Simulation summary

r²SCAN predicts that Mo2AlC MAX phase has a density of 7.26 g/cm³, an energy above competing phases of 65 meV/atom, a cohesive energy of 5.79 eV/atom and a states at Fermi level of 0.43 per eV per atom.
r²SCAN predicts that Ba3Ca4 [I4/mmm] has a density of 2.60 g/cm³, a cohesive energy of 2.03 eV/atom and a states at Fermi level of 1.11 per eV per atom.
HSE06 gives CaNdMgTaO6 [Pc] a density of 6.64 g/cm³ and an energy above competing phases of -16 meV/atom.
r²SCAN gives BaRhSn [Pnma] a density of 7.72 g/cm³, an energy above competing phases of 99 meV/atom, a cohesive energy of 4.16 eV/atom and a states at Fermi level of 0.70 per eV per atom.
r²SCAN gives Hf3AlC [Pm-3m] a density of 10.85 g/cm³, an energy above competing phases of 140 meV/atom, a cohesive energy of 6.60 eV/atom and a states at Fermi level of 0.45 per eV per atom.
r²SCAN predicts that Zn3Al2Te6 [C2] has a density of 5.09 g/cm³, an energy above competing phases of 16 meV/atom and a cohesive energy of 2.85 eV/atom.
r²SCAN gives V2GeC [P63/mmc] a density of 6.59 g/cm³, an energy above competing phases of -20 meV/atom, a cohesive energy of 5.73 eV/atom and a states at Fermi level of 0.62 per eV per atom. As measured, V2GeC (P63/mmc) has a density of 6.49 g/cm³ (theoretical density from lattice parameters).
r²SCAN predicts that CaHfGeO5 [C2/c] has a density of 5.81 g/cm³, an energy above competing phases of 0 meV/atom and a cohesive energy of 6.33 eV/atom.
r2SCANh predicts that NdBi3O6 [R3] has a density of 8.85 g/cm³ and an energy above competing phases of 102 meV/atom.
r²SCAN predicts that Y4Mg3Zn [Im-3m] has a density of 3.89 g/cm³, a cohesive energy of 3.04 eV/atom and a states at Fermi level of 0.815 per eV per atom.
r²SCAN predicts that Mg4AuSn [Pnma] has a density of 5.39 g/cm³, an energy above competing phases of 42 meV/atom, a cohesive energy of 2.60 eV/atom and a states at Fermi level of 0.34 per eV per atom.
r²SCAN gives Al2GeS [Pna21] a density of 3.01 g/cm³, an energy above competing phases of 45 meV/atom and a cohesive energy of 4.01 eV/atom.
r²SCAN gives SnO2 [Fd-3m] a density of 2.91 g/cm³ and a cohesive energy of 4.30 eV/atom. Experimentally, SnO2 (P42/mnm) has a cohesive energy of 1381.1 kJ/mol (standard enthalpy of atomisation at 298 K). Experimentally, SnO2 (tetragonal, P42/mnm) has a density of 7 g/cm³.
r²SCAN gives D019 Fe3Ge [P63/mmc] a density of 8.15 g/cm³, an energy above competing phases of 37 meV/atom, a cohesive energy of 4.51 eV/atom and a states at Fermi level of 0.54 per eV per atom.
rev-vdW-DF2 predicts that Mo3N2 [R-3m] has a density of 9.36 g/cm³, an energy above competing phases of 8 meV/atom and a states at Fermi level of 0.55 per eV per atom.
r²SCAN predicts that wurtzite-derived orthorhombic zinc tin nitride [Pna21] has a density of 6.52 g/cm³, an energy above competing phases of -69 meV/atom and a cohesive energy of 3.64 eV/atom.